Calculated properties

P_S (next to 2 Nb and 1 Ti) in TiNbS₄ (Cmmm) (1 in 16) was studied in PBEsol, where its substitutional energy equals 1.40 eV.